{"compound": "CH3CH(CH3)NCCH2 adsorbed on Ni/Si-terminated NiSi(010) (axes b < a < c)", "method": "rev-vdW-DF2", "remark": "this method missed its lab check on binding energies", "harmonic free energy of adsorption at 10 Pa (200 °C) [eV]": -1.39, "harmonic free energy of adsorption at 10 Pa (300 °C) [eV]": -1.08, "harmonic free energy of adsorption at 10 Pa (400 °C) [eV]": -0.78}